AlIn3P3Sb in R3m, No. 160 | r2SCAN | enthalpy of formation: -0.32 eV atom⁻¹
intermetallic TaW5 in Cmmm, No. 65 | LDA | enthalpy of formation: -0.07 eV atom⁻¹
AgBaS2ScSe in Cmcm, No. 63 | r2SCAN+D3(BJ)-ATM+SOC | enthalpy of formation: -1.76 eV atom⁻¹
rubidium vanadium selenide (Rb3VSe4) in I-43m, No. 217 | HSE06 | enthalpy of formation: -1.13 eV atom⁻¹
LiHfNO in Pmmn | RPA@r2SCAN | enthalpy of formation: -2.32 eV atom⁻¹
intermetallic Ti2InZn in P4/mmm, No. 123 | LAK | enthalpy of formation: -0.15 eV atom⁻¹
barium indium oxide (Ba3In4O9) in R3, No. 146 | optB86b-vdW (remark: doubtful: it includes the strain energy of another functional's geometry) | enthalpy of formation: -2.20 eV atom⁻¹
TiAuZn2 in Fm-3m | vdW-DF-cx | enthalpy of formation: -0.24 eV atom⁻¹
GaNaSSe in I212121, No. 24 | r2SCAN+SOC | enthalpy of formation: -1.08 eV atom⁻¹
Na3TaSe3S in Cm | PET-OMAD-S (machine-learned potential) | enthalpy of formation: -0.94 eV atom⁻¹
CN3Ti4 in Pmmm, No. 47 | PET-OMat-S (machine-learned potential) | enthalpy of formation: -1.58 eV atom⁻¹
Al4As3InN2 in R3m, No. 160 | LDA (remark: doubtful: it includes the strain energy of another functional's geometry) | enthalpy of formation: -0.45 eV atom⁻¹
HIPbS in C2/m, No. 12 | r2SCAN (remark: doubtful: it includes the strain energy of another functional's geometry) | enthalpy of formation: -0.58 eV atom⁻¹
lithium rhenium oxide (Li3ReO4) in I-42m, No. 121 | SCAN+rVV10 | enthalpy of formation: -1.92 eV atom⁻¹
AlIn4PSb4 in R3m, No. 160 | LAK (remark: doubtful: it includes the strain energy of another functional's geometry) | enthalpy of formation: -0.28 eV atom⁻¹
AlCaGaPo4 in I222, No. 23 | TM | enthalpy of formation: -0.49 eV atom⁻¹